Computed values

* Mg2CdHg4Te7 (magnesium cadmium mercury telluride) in R3m, neutral Hg vacancy (site 4 of 4), 42-atom supercell: DFT-HSE06 (remark: doubtful: the run may have ended in a false, metastable or unconverged electronic or spin state) calculated width of the largest electronic gap close to EF 0.279 eV, calculated energy separation between the highest filled and lowest empty states 0.000 eV
* In7GaP3As5 in P1, neutral P vacancy (site 1 of 3), 32-atom cell: DFT-HSE06 calculated width of the largest electronic gap close to EF 0.492 eV, calculated energy separation between the highest filled and lowest empty states 0.000 eV
* La5AlSe8 (lanthanum aluminum selenide) in I-4, neutral La vacancy (site 2 of 2), 28-atom supercell: DFT-HSE06 calculated width of the largest electronic gap close to EF 1.139 eV, calculated energy separation between the highest filled and lowest empty states 0.000 eV
* NiAs-type MgTe in P63/mmc: BLYP calculated width of the largest electronic gap close to EF 0.912 eV, calculated energy separation between the highest filled and lowest empty states 0.912 eV; vs measured: MgTe (phase not stated): band gap 3.49 eV